With r2SCAN+rVV10, we obtain for MoCl₅ on θ-TaN(0001), clean Ta-terminated slab (coverage 1.12 per nm², reacted: split into MoCl2 (on Ta) and 3 × Cl (on Ta), 3 Mo-Cl bonds opened) (remark: the surface is metastable, as it has a lower form) a net Bader charge on the adsorbate's original atoms of -3.06 e, an adsorption-induced work function change of -0.29 eV and an absolute value of the Hirshfeld magnetic moment on the adsorbate of 0.00 μB.
With DFT-HSE06, we obtain for a substitutional F impurity at the O site adjacent to a substitutional Sn impurity at the Hf site in monoclinic hafnium oxide (charge 0, spin 1/2, on the O site with 3 Hf at a mean 2.08 Å, about C1 symmetry, nucleus: F with 2 Hf at 2.08 to 2.21 Å and 1 Sn at 2.34 Å, part of the defect, 2.34 Å from the atom with the most spin) (remark: this charge is never the stable one; in a test radical the isotropic part was over 25% off the all-electron value) an isotropic part of the fluorine-19 hyperfine coupling of 523 MHz and an anisotropic ¹⁹F hyperfine constant b (A∥ = a + 2b) of 56.8 MHz.